DFT results

| Formula | Symmetry | Case | Theory | Remark | Result |
|---|---|---|---|---|---|
| Hf6Ga3Ge6SiTe2 | I-4m2, tetragonal | - | r²SCAN+rVV10 | - | energy of formation -0.60 eV/atom |
| TlSi9 | R-3m | - | r²SCAN+rVV10 | - | net moment 0.00 μB/atom |
| PrCo2P2 | I4/mmm | - | r2SCAN | - | bulk modulus 112 GPa |
| Mg4CdS5 | I-4, tetragonal | - | r²SCAN+rVV10 | - | calculated band gap 3.47 eV |
| K2MoO(O2)F4 | Cmc2_1, orthorhombic | - | r²SCAN+rVV10 | - | volume 15.0 Å³/atom |
| Gd7TiTa8O32 | C2, monoclinic | - | r2SCAN | the magnetic order is undecided | net moment 0.12 μB/atom |
| RhGe | Pnma | - | revTPSS | - | net moment 0.00 μB/atom |
| AgCuZnSiTe4 | I-4, tetragonal | H_i defect | the study of a defect (r²SCAN, against HSE06's band edges) | - | defect's formation energy in mid-gap, under the growth that favours it 1.57 eV |
| BaTi3O7 | C2/c, monoclinic | (100) facet | r2SCAN | - | surface energy 1.03 J/m2 |
| YAgO2 | R-3m, rhombohedral | - | r2SCAN | - | density-of-states mass of the electrons 0.70 mₑ; density-of-states mass of the holes 8.97 mₑ; electrons' least distance to the next band, among the states near their edge 3.14 eV; electron mass in the lightest direction 0.39 mₑ; electron mass in the heaviest direction 0.98 mₑ; distance from the electrons' edge to the other spin's 0.00 eV |
| SrLa2NiS2 | Cmcm | (010) surface, no spin | r2SCAN | - | surface energy 0.44 J/m2 |
| Zn4Sb2Te3 | P222_1, orthorhombic | - | r²SCAN+rVV10 | - | energy of formation -0.33 eV/atom |